Relaxed structures from a DFT study of interstitial Be at the 90° Shockley partial in Si (Fd-3m)

They can include metastable forms and reference structures, such as a clean host or a free molecule. Learned potentials proposed many of the starting structures, and made any amorphous part.

The defect in the dipole's cell (BeSi576, charge +2), relaxed in r2SCAN:
577
Lattice="18.8433 -18.9121 -0.0004 21.0148 18.9121 -0.0003 0 0 15.3992" pbc="T T T"
Si 23.082 -12.991 0.045
Si 18.674 -12.197 0.042
Si 25.255 -12.159 0.036
Si 11.931 -9.843 0.035
Si 14.17 -9.044 0.002
Si 9.706 -5.785 0.05
Si 30.719 5.803 0.05
Si 26.255 9.061 0.002
Si 28.494 9.861 0.036
Si 15.169 12.172 0.033
Si 21.756 12.212 0.042
Si 17.343 13 0.044
Si 21.007 -16.149 0.107
Si 16.56 -15.341 0.098
Si 16.458 -12.982 0.053
Si 7.475 -6.652 0.055
Si 9.695 -3.369 0.07
Si 31.773 -2.882 0.119
Si 5.065 -2.746 0.111
Si 35.363 2.768 0.116
Si 8.646 2.896 0.129
Si 30.724 3.386 0.072
Si 4.341 3.569 0.104
Si 32.949 6.67 0.056
Si 23.97 13.001 0.05
Si 17.253 15.351 0.113
Si 23.869 15.36 0.095
Si 19.424 16.166 0.108
Si 37.95 -0.39 0.203
Si 2.48 0.406 0.199
Si 4.737 -0.391 0.264
Si 35.698 0.414 0.279
Si 31.329 -0.608 0.548
Si 9.089 0.618 0.535
Si 29.06 -0.618 1.432
Si 11.359 0.627 1.422
Si 15.745 -0.396 1.687
Si 22.415 -0.384 1.749
Si 18.008 0.394 1.749
Si 24.676 0.409 1.691
Si 26.367 -5.926 1.838
Si 26.431 -3.588 1.799
Si 13.149 -3.472 1.823
Si 19.905 -3.54 1.822
Si 28.645 -2.9 1.782
Si 15.45 -2.741 1.816
Si 22.143 -2.733 1.81
Si 18.287 2.742 1.811
Si 24.972 2.754 1.816
Si 11.775 2.909 1.782
Si 27.27 3.488 1.823
Si 13.99 3.594 1.798
Si 20.521 3.552 1.822
Si 14.053 5.932 1.838
Si 15.296 -9.833 1.931
Si 21.946 -9.843 1.916
Si 28.518 -9.802 1.861
Si 17.528 -9.051 1.918
Si 24.142 -9.038 1.904
Si 30.737 -6.793 1.856
Si 17.56 -6.688 1.874
Si 24.162 -6.694 1.862
Si 13.086 -5.852 1.879
Si 19.794 -5.898 1.864
Si 20.631 5.912 1.863
Si 27.338 5.868 1.879
Si 16.257 6.703 1.86
Si 22.863 6.703 1.874
Si 9.685 6.795 1.857
Si 16.281 9.048 1.901
Si 22.898 9.066 1.917
Si 11.901 9.803 1.861
Si 18.477 9.852 1.914
Si 25.129 9.851 1.93
Si 17.698 -16.137 2.03
Si 19.895 -15.345 2.023
Si 13.093 -13.008 1.986
Si 19.787 -12.99 1.973
Si 15.32 -12.203 1.971
Si 21.985 -12.197 1.964
Si 10.815 -9.021 1.961
Si 10.828 -6.617 1.962
Si 32.913 -5.983 1.963
Si 6.317 -5.883 1.984
Si 32.863 -3.652 2.031
Si 6.242 -3.512 2.024
Si 34.988 -2.754 2.037
Si 8.464 -2.647 2.031
Si 31.961 2.664 2.03
Si 5.437 2.769 2.039
Si 34.18 3.532 2.024
Si 7.566 3.659 2.041
Si 7.506 5.99 1.967
Si 29.596 6.632 1.963
Si 29.611 9.038 1.961
Si 18.445 12.205 1.961
Si 25.106 12.221 1.97
Si 20.641 13.004 1.972
Si 20.54 15.359 2.022
Si 22.734 16.155 2.029
Si 1.413 -0.398 2.119
Si 39.022 0.416 2.119
Si 34.621 -0.41 2.217
Si 5.802 0.422 2.214
Si 8.083 -0.311 2.394
Si 32.345 0.329 2.4
Si 12.374 -0.305 3.416
Si 28.044 0.321 3.422
Si 25.753 -0.395 3.589
Si 14.668 0.404 3.587
Si 29.649 -3.753 3.731
Si 16.553 -3.537 3.746
Si 23.204 -3.53 3.741
Si 18.816 -2.75 3.742
Si 25.428 -2.738 3.716
Si 12.025 -2.646 3.739
Si 19.085 -0.399 3.68
Si 21.34 0.411 3.681
Si 14.998 2.747 3.714
Si 28.396 2.661 3.739
Si 21.608 2.762 3.743
Si 17.22 3.537 3.738
Si 23.868 3.552 3.746
Si 10.773 3.755 3.732
Si 18.639 -9.838 3.847
Si 25.223 -9.826 3.834
Si 27.42 -9.053 3.787
Si 20.854 -9.047 3.836
Si 14.199 -6.663 3.808
Si 20.884 -6.689 3.793
Si 27.421 -6.734 3.767
Si 29.639 -6.057 3.765
Si 16.454 -5.9 3.793
Si 23.098 -5.886 3.781
Si 17.325 5.893 3.777
Si 23.97 5.914 3.793
Si 10.778 6.06 3.77
Si 12.997 6.735 3.768
Si 19.538 6.699 3.792
Si 26.223 6.681 3.807
Si 13.001 9.055 3.786
Si 19.572 9.058 3.834
Si 15.196 9.83 3.832
Si 21.786 9.852 3.847
Si 16.559 -15.341 3.947
Si 16.458 -12.983 3.901
Si 23.082 -12.991 3.895
Si 18.674 -12.198 3.892
Si 25.255 -12.16 3.885
Si 11.931 -9.843 3.885
Si 14.17 -9.044 3.851
Si 7.475 -6.651 3.903
Si 9.706 -5.784 3.898
Si 9.695 -3.369 3.919
Si 30.724 3.381 3.917
Si 30.72 5.8 3.9
Si 32.949 6.67 3.903
Si 26.255 9.061 3.85
Si 28.493 9.863 3.883
Si 15.173 12.165 3.877
Si 21.755 12.212 3.89
Si 17.344 12.998 3.89
Si 23.969 13 3.901
Si 17.254 15.349 3.939
Si 23.869 15.36 3.948
Si 21.008 -16.15 3.956
Si 31.77 -2.884 3.969
Si 5.065 -2.747 3.964
Si 37.951 -0.391 4.048
Si 35.362 2.767 3.959
Si 8.646 2.896 3.978
Si 4.341 3.569 3.954
Si 19.425 16.165 3.954
Si 4.737 -0.392 4.117
Si 2.48 0.405 4.051
Si 35.698 0.413 4.106
Si 31.33 -0.609 4.389
Si 9.089 0.618 4.384
Si 29.063 -0.611 5.275
Si 11.359 0.626 5.271
Si 15.745 -0.396 5.536
Si 24.68 0.41 5.539
Si 28.648 -2.893 5.625
Si 22.417 -0.384 5.6
Si 18.007 0.395 5.598
Si 11.775 2.907 5.631
Si 13.99 3.591 5.647
Si 28.517 -9.802 5.709
Si 30.734 -6.794 5.699
Si 17.559 -6.689 5.724
Si 24.161 -6.694 5.711
Si 13.086 -5.851 5.729
Si 19.793 -5.899 5.713
Si 26.367 -5.926 5.686
Si 26.432 -3.588 5.651
Si 13.149 -3.471 5.672
Si 19.9 -3.54 5.672
Si 15.451 -2.74 5.665
Si 22.136 -2.733 5.66
Si 18.286 2.744 5.66
Si 24.97 2.755 5.665
Si 27.268 3.491 5.667
Si 20.521 3.552 5.672
Si 14.053 5.928 5.686
Si 20.631 5.91 5.712
Si 27.336 5.871 5.728
Si 16.26 6.692 5.708
Si 22.862 6.703 5.723
Si 9.685 6.794 5.707
Si 16.287 9.034 5.743
Si 11.901 9.801 5.709
Si 13.092 -13.009 5.833
Si 19.787 -12.99 5.822
Si 15.32 -12.205 5.819
Si 21.985 -12.197 5.813
Si 15.295 -9.833 5.78
Si 21.946 -9.843 5.766
Si 17.527 -9.052 5.767
Si 10.815 -9.019 5.81
Si 24.142 -9.038 5.754
Si 10.828 -6.615 5.811
Si 32.911 -5.991 5.807
Si 6.318 -5.884 5.834
Si 7.506 5.99 5.816
Si 29.592 6.641 5.804
Si 29.609 9.044 5.809
Si 22.899 9.065 5.766
Si 18.478 9.851 5.765
Si 25.129 9.85 5.78
Si 18.446 12.207 5.808
Si 25.107 12.22 5.82
Si 20.642 13.003 5.823
Si 17.699 -16.137 5.878
Si 19.896 -15.345 5.873
Si 32.879 -3.656 5.869
Si 6.245 -3.512 5.874
Si 34.999 -2.756 5.867
Si 8.466 -2.648 5.881
Si 31.961 2.66 5.88
Si 5.438 2.769 5.889
Si 34.182 3.529 5.87
Si 7.567 3.659 5.891
Si 20.531 15.358 5.873
Si 22.729 16.154 5.883
Si 1.41 -0.399 5.971
Si 39.016 0.415 5.967
Si 34.634 -0.416 6.051
Si 5.805 0.423 6.064
Si 8.085 -0.311 6.244
Si 32.366 0.318 6.236
Si 12.374 -0.305 7.266
Si 28.05 0.326 7.269
Si 25.753 -0.394 7.442
Si 14.669 0.404 7.436
Si 19.083 -0.398 7.529
Si 21.338 0.411 7.529
Si 27.423 -9.051 7.637
Si 20.883 -6.689 7.643
Si 27.419 -6.729 7.616
Si 29.643 -6.055 7.61
Si 16.454 -5.899 7.643
Si 23.097 -5.885 7.631
Si 29.627 -3.744 7.592
Si 16.552 -3.537 7.597
Si 23.198 -3.529 7.589
Si 18.814 -2.749 7.593
Si 25.42 -2.737 7.562
Si 12.026 -2.646 7.589
Si 14.998 2.747 7.565
Si 28.386 2.668 7.589
Si 21.607 2.762 7.593
Si 17.22 3.536 7.589
Si 23.867 3.553 7.596
Si 10.773 3.753 7.582
Si 17.326 5.892 7.63
Si 23.969 5.915 7.643
Si 10.777 6.057 7.619
Si 12.997 6.728 7.616
Si 19.538 6.698 7.642
Si 12.999 9.047 7.633
Si 16.458 -12.982 7.75
Si 23.083 -12.99 7.744
Si 18.674 -12.198 7.741
Si 25.256 -12.158 7.735
Si 11.931 -9.838 7.734
Si 18.638 -9.838 7.697
Si 25.224 -9.824 7.683
Si 14.171 -9.042 7.7
Si 20.854 -9.047 7.686
Si 14.199 -6.662 7.658
Si 9.706 -5.784 7.748
Si 30.707 3.41 7.739
Si 30.717 5.824 7.743
Si 26.222 6.682 7.658
Si 19.574 9.057 7.684
Si 26.255 9.062 7.701
Si 15.202 9.802 7.676
Si 21.787 9.851 7.697
Si 28.493 9.863 7.734
Si 15.19 12.134 7.697
Si 21.757 12.21 7.74
Si 17.349 12.995 7.746
Si 21.009 -16.149 7.806
Si 16.566 -15.341 7.796
Si 7.476 -6.651 7.754
Si 9.696 -3.369 7.769
Si 31.781 -2.922 7.82
Si 5.067 -2.747 7.812
Si 35.366 2.772 7.807
Si 8.646 2.895 7.828
Si 4.342 3.57 7.804
Si 32.952 6.676 7.751
Si 23.971 13 7.751
Si 17.242 15.352 7.778
Si 23.871 15.359 7.797
Si 19.421 16.164 7.813
Si 37.956 -0.393 7.906
Si 2.482 0.406 7.9
Si 35.699 0.413 7.94
Si 4.739 -0.392 7.965
Si 31.294 -0.582 8.24
Si 9.089 0.617 8.234
Si 29.028 -0.617 9.144
Si 11.36 0.626 9.122
Si 15.744 -0.396 9.386
Si 22.413 -0.384 9.448
Si 18.007 0.395 9.448
Si 24.674 0.411 9.387
Si 26.366 -5.928 9.538
Si 26.41 -3.591 9.498
Si 13.149 -3.471 9.522
Si 19.9 -3.539 9.522
Si 28.622 -2.898 9.482
Si 15.45 -2.74 9.515
Si 22.136 -2.732 9.511
Si 18.286 2.743 9.51
Si 24.968 2.756 9.516
Si 11.775 2.907 9.481
Si 27.265 3.493 9.523
Si 13.991 3.591 9.498
Si 20.521 3.551 9.522
Si 14.053 5.929 9.538
Si 15.296 -9.829 9.63
Si 21.946 -9.843 9.616
Si 28.509 -9.812 9.56
Si 17.529 -9.05 9.617
Si 24.142 -9.038 9.604
Si 30.697 -6.825 9.552
Si 17.56 -6.688 9.573
Si 24.159 -6.695 9.561
Si 13.086 -5.851 9.579
Si 19.793 -5.898 9.563
Si 20.631 5.91 9.563
Si 27.335 5.872 9.579
Si 16.26 6.694 9.561
Si 22.862 6.703 9.573
Si 9.682 6.786 9.556
Si 16.287 9.037 9.604
Si 22.899 9.065 9.617
Si 11.895 9.774 9.56
Si 18.48 9.849 9.615
Si 25.13 9.85 9.63
Si 17.7 -16.135 9.73
Si 19.898 -15.344 9.723
Si 13.096 -12.994 9.684
Si 19.787 -12.989 9.673
Si 15.326 -12.199 9.67
Si 21.986 -12.196 9.663
Si 10.815 -9.019 9.661
Si 10.828 -6.615 9.662
Si 32.917 -6.169 9.661
Si 6.319 -5.884 9.685
Si 32.869 -3.857 9.722
Si 6.245 -3.512 9.724
Si 34.976 -2.788 9.73
Si 8.466 -2.648 9.731
Be 32.773 -1.705 9.681
Si 5.437 2.768 9.739
Si 31.95 2.772 9.704
Si 34.204 3.547 9.721
Si 7.566 3.657 9.741
Si 7.503 5.987 9.666
Si 29.592 6.638 9.661
Si 29.61 9.043 9.66
Si 18.449 12.204 9.662
Si 25.108 12.22 9.67
Si 20.645 13.001 9.672
Si 20.538 15.355 9.723
Si 22.734 16.155 9.73
Si 1.415 -0.398 9.819
Si 39.023 0.419 9.82
Si 34.642 -0.346 9.925
Si 5.805 0.422 9.914
Si 8.085 -0.311 10.094
Si 32.285 0.449 10.149
Si 12.374 -0.305 11.117
Si 28.031 0.328 11.137
Si 25.74 -0.394 11.291
Si 14.668 0.404 11.287
Si 29.65 -3.748 11.409
Si 16.552 -3.537 11.447
Si 23.198 -3.53 11.44
Si 18.814 -2.749 11.444
Si 25.42 -2.737 11.419
Si 12.025 -2.646 11.44
Si 19.082 -0.399 11.379
Si 21.338 0.412 11.38
Si 14.998 2.747 11.415
Si 28.389 2.668 11.44
Si 21.607 2.762 11.443
Si 17.22 3.536 11.439
Si 23.867 3.553 11.447
Si 10.773 3.753 11.432
Si 18.638 -9.839 11.547
Si 25.225 -9.824 11.534
Si 27.423 -9.051 11.489
Si 20.854 -9.047 11.536
Si 14.199 -6.662 11.508
Si 20.883 -6.689 11.493
Si 27.421 -6.729 11.467
Si 29.645 -6.056 11.473
Si 16.454 -5.899 11.494
Si 23.097 -5.886 11.482
Si 17.326 5.892 11.482
Si 23.969 5.915 11.493
Si 10.777 6.058 11.471
Si 12.997 6.729 11.469
Si 19.538 6.698 11.493
Si 26.223 6.682 11.509
Si 12.999 9.049 11.492
Si 19.574 9.057 11.536
Si 15.202 9.804 11.54
Si 21.787 9.851 11.547
Si 16.563 -15.341 11.647
Si 16.457 -12.981 11.602
Si 23.083 -12.99 11.595
Si 18.674 -12.198 11.592
Si 25.256 -12.158 11.585
Si 11.931 -9.839 11.585
Si 14.171 -9.043 11.552
Si 7.476 -6.651 11.604
Si 9.706 -5.784 11.599
Si 9.696 -3.369 11.619
Si 30.716 3.395 11.63
Si 30.718 5.814 11.599
Si 32.951 6.674 11.606
Si 26.255 9.062 11.551
Si 28.494 9.862 11.585
Si 15.189 12.136 11.617
Si 21.757 12.21 11.592
Si 17.346 13.002 11.588
Si 23.971 13 11.601
Si 23.871 15.359 11.647
Si 19.42 16.164 11.649
Si 21.009 -16.149 11.657
Si 31.78 -2.869 11.656
Si 5.067 -2.747 11.662
Si 37.954 -0.392 11.748
Si 35.363 2.77 11.666
Si 8.646 2.895 11.678
Si 4.342 3.57 11.654
Si 17.238 15.361 11.673
Si 4.739 -0.392 11.815
Si 2.483 0.407 11.75
Si 35.696 0.411 11.856
Si 31.312 -0.567 12.109
Si 9.089 0.618 12.084
Si 29.035 -0.621 12.987
Si 11.36 0.626 12.972
Si 15.744 -0.396 13.237
Si 24.672 0.411 13.242
Si 26.438 -3.59 13.342
Si 28.663 -2.908 13.33
Si 22.411 -0.384 13.299
Si 18.007 0.395 13.298
Si 11.775 2.908 13.332
Si 13.99 3.591 13.349
Si 28.518 -9.801 13.412
Si 30.735 -6.793 13.409
Si 17.559 -6.689 13.423
Si 24.162 -6.694 13.411
Si 13.086 -5.851 13.429
Si 19.793 -5.899 13.413
Si 26.369 -5.927 13.389
Si 13.149 -3.471 13.373
Si 19.9 -3.54 13.372
Si 15.45 -2.74 13.366
Si 22.136 -2.733 13.362
Si 18.286 2.744 13.361
Si 24.97 2.756 13.366
Si 27.269 3.491 13.376
Si 20.521 3.552 13.372
Si 14.053 5.929 13.39
Si 20.631 5.91 13.413
Si 27.337 5.871 13.429
Si 16.26 6.693 13.414
Si 22.863 6.703 13.424
Si 9.685 6.795 13.407
Si 11.902 9.802 13.412
Si 13.093 -13.007 13.536
Si 19.787 -12.989 13.523
Si 15.321 -12.203 13.522
Si 21.985 -12.196 13.513
Si 15.295 -9.832 13.481
Si 21.946 -9.842 13.466
Si 17.528 -9.051 13.467
Si 10.815 -9.02 13.512
Si 24.143 -9.037 13.454
Si 10.828 -6.615 13.512
Si 32.907 -5.978 13.514
Si 6.319 -5.884 13.535
Si 7.506 5.991 13.516
Si 29.594 6.636 13.515
Si 16.287 9.035 13.462
Si 29.61 9.041 13.511
Si 22.899 9.065 13.467
Si 18.477 9.854 13.462
Si 25.13 9.85 13.481
Si 18.444 12.211 13.514
Si 25.108 12.22 13.52
Si 20.642 13.003 13.521
Si 17.698 -16.136 13.582
Si 19.896 -15.345 13.573
Si 32.876 -3.64 13.579
Si 6.245 -3.512 13.574
Si 34.997 -2.748 13.605
Si 8.466 -2.648 13.581
Si 31.961 2.669 13.583
Si 5.438 2.769 13.589
Si 34.182 3.531 13.578
Si 7.567 3.66 13.59
Si 20.531 15.358 13.572
Si 22.729 16.154 13.576
Si 1.41 -0.398 13.666
Si 39.017 0.416 13.671
Si 34.621 -0.408 13.789
Si 5.806 0.423 13.764
Si 8.085 -0.311 13.944
Si 32.35 0.333 13.969
Si 12.374 -0.305 14.967
Si 28.039 0.321 14.986
Si 25.748 -0.395 15.14
Si 14.668 0.404 15.137
Si 19.083 -0.399 15.229
Si 21.338 0.411 15.231
Si 27.42 -9.053 15.338
Si 20.884 -6.688 15.342
Si 27.422 -6.734 15.319
Si 29.64 -6.058 15.321
Si 16.454 -5.9 15.343
Si 23.1 -5.885 15.331
Si 29.653 -3.754 15.287
Si 16.553 -3.538 15.297
Si 23.207 -3.529 15.286
Si 18.815 -2.75 15.294
Si 25.433 -2.739 15.262
Si 12.025 -2.646 15.29
Si 14.998 2.747 15.266
Si 28.396 2.662 15.29
Si 21.608 2.762 15.293
Si 17.22 3.536 15.29
Si 23.868 3.552 15.297
Si 10.773 3.756 15.282
Si 17.326 5.892 15.334
Si 23.97 5.914 15.343
Si 10.778 6.061 15.32
Si 12.997 6.736 15.318
Si 19.538 6.7 15.341
Si 13.001 9.056 15.338
Si 18.639 -9.838 15.397
Si 25.223 -9.826 15.384
Si 20.854 -9.046 15.385
Si 14.199 -6.663 15.358
Si 26.223 6.681 15.359
Si 19.572 9.06 15.384
Si 15.195 9.835 15.381
Si 21.786 9.852 15.396
